First-principles data

Calculations on Ca1 O2 Sr1 in #166 with PBE yield a bulk modulus B of 91 GPa.

With SevenNet-0+D3(BJ) (machine-learned potential), we obtain for BaZr2O5 in C2/m a bulk modulus B of 116 GPa.

With GFN1-xTB (tight binding), we obtain for lonsdaleite silicon a bulk modulus B of 83 GPa. Experimentally, Si (diamond, Fd-3m) has a bulk modulus of 99 GPa.

Calculations on Sc2 Se2 Te1 in #119 with RPBE (remark: doubtful: the cell is unstable against strain in DFT) yield a bulk modulus B of 47 GPa.